Relaxed structures from a DFT study of B on Te's site in Mg3CdTe4 (P-43m)

They can include metastable forms and reference structures, such as a clean host or a free molecule. Learned potentials proposed many of the starting structures, and made any amorphous part.

A periodic cell (BCd6Mg18Te23, charge +2, atomic moments summing to 0.4 μB), relaxed in r2SCAN+rVV10:
48
Lattice="6.4584 -6.4584 6.4584 6.4584 -6.4584 -6.4584 6.4584 12.9167 0" pbc="T T T"
Te 11.187 4.846 -4.767
Te 11.314 -1.896 -4.712
Te 8.125 1.558 -4.701
B 9.52 -3.501 -4.113
Mg 9.849 -5.842 -3.448
Mg 9.531 6.518 -3.275
Mg 9.839 -0.001 -3.239
Mg 12.936 3.337 -3.199
Mg 5.919 -3.078 -2.99
Te 8.502 -2.396 -2.367
Te 8.17 -7.763 -1.918
Te 4.768 1.58 -1.723
Te 17.615 1.757 -1.738
Te 8.044 4.787 -1.671
Te 14.637 -1.612 -1.589
Te 11.322 1.677 -1.633
Te 11.589 -4.984 -1.488
Te 11.087 8.006 -1.51
Mg 15.955 3.385 -0.18
Cd 6.418 6.422 -0.117
Mg 9.825 -3.454 -0.046
Cd 12.913 -0.016 -0.019
Mg 3.113 2.972 0.039
Mg 9.702 3.253 -0.038
Cd 12.933 6.385 -0.049
Mg 16.087 -3.287 0.074
Mg 9.522 9.671 0.079
Cd 13.111 -6.657 0.155
Cd 6.186 0.283 0.254
Te 14.505 1.725 1.545
Te 11.134 -8.096 1.563
Te 7.995 -4.773 1.565
Te 11.246 -1.672 1.552
Te 4.674 -1.555 1.639
Te 8.194 1.575 1.617
Te 11.278 4.828 1.621
Te 7.914 8.043 1.646
Mg 9.542 -6.436 3.139
Mg 9.633 6.471 3.148
Mg 12.874 -3.223 3.179
Mg 6.414 -3.147 3.172
Mg 12.852 3.178 3.221
Mg 9.686 -0.133 3.255
Mg 6.637 3.127 3.367
Te 11.189 1.597 4.83
Te 14.493 4.831 4.814
Te 8.139 -1.8 4.87
Cd 12.381 6.13 6.033
